crystal & symmetry & case & theory & remark & result \\
\hline
Co(0001) (clean surface) & - & Al atom (in CH3Al; bonded to C, and to 3 Co of the surface) of reacted AlMe3 (split into CH3Al (on Co) and 2 × CH3 (on Co)), at a coverage of 1.19/nm² & r²SCAN on r²SCAN+rVV10 geometries & other products may be lower & Bader charge of Al (ground state) 1.73 e; Bader charge of Al (with the core hole, counting its charge) 0.65 e; adsorbate's gain of Bader electrons with the core hole (which overstates the charge transfer) 1.92 \\
an extra Al atom in amorphous TiB2 & - & relaxed from the largest voids, mean over sites & r²SCAN & a learned potential made the glass & Bader charge of Al (at rest) 1.90 e; Bader volume of Al (at rest) 6.5 Å³; magnetic moment of Al (at rest) 0.0 μB; distance from Al to its nearest atom (at rest) 2.14 Å \\
wurtzite ZnO & P6$_3$mc & N$_{O}$-Al$_{Zn}$, charge 0, atom: Al with 1 N at 1.81 Å and 3 O at 1.81 Å, part of the defect & r²SCAN & - & Bader charge of Al (ground state) 2.45 e \\
tetragonal Mo$_2$N & I4$_1$/amd & Al diffusion by exchange with a vacancy, substituting for Mo, as a complex with a vacant Mo site & r²SCAN & - & Bader charge of Al (at the transition state) 1.83 e; magnetic moment of Al (at the transition state) 0.01 μB; relaxation volume (at the transition state) -1.1 Å³; shortest Al-N distance (at the transition state) 1.98 Å \\
hydroxylated α-Al2O3(0001), with 15.3 bridging OH per nm² & - & Al atom (in C2H6Al; bonded to 2 C, and to 2 O of the surface) of the adsorbed product of the step O-SiMe3* + AlMe3 → O-AlMe2* + SiMe4 (earlier: SiMe3(NMe2) binds at O-H and loses NMe2 as HNMe2), coverage 0.73 per nm² & r²SCAN on r²SCAN+rVV10 geometries & the product may have lower forms & Bader charge of Al (ground state) 2.38 e; Bader charge of Al (with the core hole, counting its charge) 2.58 e; adsorbate's gain of Bader electrons with the core hole (which overstates the charge transfer) 0.27 \\
monoclinic HfZrO$_4$ & Pc & Al$_{Hf}$-Al$_{Hf}$, polar orthorhombic phase, Hf and Zr in alternate (001) planes, charge -2, atom: Al with 6 O at 1.85 to 2.22 Å, part of the defect & r²SCAN & - & Bader charge of Al (ground state) 2.52 e \\
V2N & P-31m & Al on N's site, the lowest of the inequivalent sites & r²SCAN & - & Bader charge of Al 0.47 e; magnetic moment of Al 0.0 μB; relaxation volume 12.9 Å³; shortest Al-V distance 2.24 Å \\
ZrB2 & P6/mmm & Al on B's site & r²SCAN & - & Bader charge of Al 1.54 e; magnetic moment of Al 0.0 μB; relaxation volume 11.4 Å³; shortest Al-B distance 2.01 Å \\
bare RuAl(110) & - & surface Al atom (bonded to 6 Ru and 3 Al, and to O of the adsorbate; 0.1 Å above the adsorbate-free surface's top heavy atom) beside intact adsorbed SO2, coverage 1.00 per nm² & r²SCAN on r²SCAN+rVV10 geometries & - & Bader charge of Al (ground state) 2.04 e; Bader charge of Al (with the core hole, counting its charge) 0.88 e \\
wurtzite AlN & P63mc & vacancy of Al next to interstitial H, charge -2, atom: Al with 4 N at 1.79 to 1.91 Å, 3.1 Å from the defect & r²SCAN & - & Bader charge of Al (ground state) 2.40 e; change in the Bader charge of Al (from the perfect crystal) 0.00 e \\
Al(111) (clean surface) & - & surface Al atom (bonded to 9 Al, and to Cl of the adsorbate; 0.3 Å above the adsorbate-free surface's top heavy atom) beside intact adsorbed AlMe2Cl, at a coverage of 0.91/nm² & r²SCAN on r²SCAN+rVV10 geometries & - & Bader charge of Al (ground state) 0.51 e; Bader charge of Al (with the core hole, counting its charge) -0.72 e \\
one aluminum atom on an unsupported 1T-PtS$_2$ monolayer with two sulfur vacancies, one on each side, at the closest possible distance & - & as adsorbed & r²SCAN+rVV10 & - & Bader charge of Al 2.00 e; Hirshfeld moment of Al 0.05 μB; net spin moment 1 μB; shortest Al-Pt distance 2.31 Å \\
bare NiAl(110) & - & surface Al atom (bonded to 6 Ni and 4 Al, and to Br of the adsorbate; level with the adsorbate-free surface's top heavy atom) beside reacted HBr (split into Br (on Al and Ni) and H (on Ni)), coverage 1.08 per nm² & r²SCAN on r²SCAN+rVV10 geometries & other products may be lower & Bader charge of Al (ground state) 1.67 e; Bader charge of Al (with the core hole, counting its charge) 0.17 e \\
orthorhombic NiSi & Pnma & Al$_{i}$ diffusion, c > a > b & r²SCAN & - & Bader charge of Al (at the transition state) 2.11 e; magnetic moment of Al (at the transition state) 0.0 μB; relaxation volume (at the transition state) 20.4 Å³; shortest Al-Ni distance (at the transition state) 2.21 Å; shortest Al-Si distance (at the transition state) 2.36 Å \\
W2C & P-31m & Al on W's site & r²SCAN & - & Bader charge of Al 2.21 e; magnetic moment of Al 0.0 μB; relaxation volume -1.3 Å³; shortest Al-C distance 2.10 Å \\
tetragonal Ta$_4$N$_5$ & I4/m & Al$_{i}$ defect & r²SCAN & - & Bader charge of Al 2.53 e; magnetic moment of Al 0.0 μB; relaxation volume 3.8 Å³; shortest Al-N distance 2.03 Å \\
cubic TaC & Fm-3m & Al$_{Ta}$ defect & r²SCAN & - & Bader charge of Al 2.48 e; magnetic moment of Al 0.0 μB; relaxation volume -2.6 Å³; shortest Al-C distance 2.19 Å \\
one Al atom on defect-free freestanding single-layer GaS & - & as adsorbed & r²SCAN+rVV10 & - & Bader charge of Al 0.80 e; Hirshfeld moment of Al 0.15 μB; net spin moment 1 μB; shortest Al-S distance 2.69 Å \\
OH-terminated α-cristobalite SiO$_2$(101) bearing 4.9 single Si–OH groups per square nanometer & - & Al atom (in C4H10AlO; bonded to O and C, and to 2 O of the surface) of the adsorbed product of the step O-H* + AlMe2(OiPr) → O-AlMe(OiPr)* + CH4, at a coverage of 0.61/nm² & r²SCAN on r²SCAN+rVV10 geometries & the product may have lower forms & Bader charge of Al (ground state) 2.42 e; Bader charge of Al (with the core hole, counting its charge) 2.76 e; adsorbate's gain of Bader electrons with the core hole (which overstates the charge transfer) 0.24 \\
TiN(001)–amorphous Al$_2$O$_3$–TiN(001) junction with O added at an areal density of 5.2 nm⁻² & - & Al atom (bonded to 5 O at 1.78 to 2.09 Å; 2.1 Å from the defect's centre; 3.8 Å into the amorphous Al2O3 from the electrode's outer plane) at interstitial H (2.5 Å into the amorphous Al2O3 from the electrode's outer plane) in a stack & r²SCAN & one small model of the interface; the stack has a lower, rebuilt form & Bader charge of Al (ground state) 2.60 e; gain of electrons on the atom with a core hole (in the bands within about 1 eV of the Fermi level) 0.00 \\
orthorhombic Mo$_2$C & Pbcn & Al$_{Mo}$ defect & r²SCAN & - & Bader charge of Al 2.05 e; magnetic moment of Al 0.0 μB; relaxation volume -1.4 Å³; shortest Al-C distance 2.10 Å \\
cubic TiN & Fm-3m & Al diffusion by exchange with a vacancy, substituting for Ti, as a complex with a vacant Ti site & r²SCAN & - & Bader charge of Al (in the lowest state) 2.54 e; magnetic moment of Al (in the lowest state) 0.0 μB; relaxation volume (in the lowest state) -4.9 Å³; shortest Al-N distance (in the lowest state) 1.97 Å \\
interstitially incorporated Al in amorphous Y$_2$Si$_2$O$_7$ & - & defect charge +1, ensemble average over cells & r²SCAN & a learned potential made the glass; charge or spin leaves the guest in some cells; an electronic state is unsure & Bader charge of Al (at the transition state of migration) 2.57 e; net spin moment (at the transition state of migration) 0 μB; distance from Al to its nearest atom (at the transition state of migration) 1.73 Å; strain energy of the glass (at the transition state of migration) 9.80 eV \\
single Al atom on suspended single-layer 1H-WS$_2$ with one V_S in the top face & - & adatom arriving from the upper side, at its relaxed position & r²SCAN+rVV10 & - & Bader charge of Al 0.95 e; Hirshfeld moment of Al 0.91 μB; net spin moment 3 μB; shortest Al-W distance 2.73 Å \\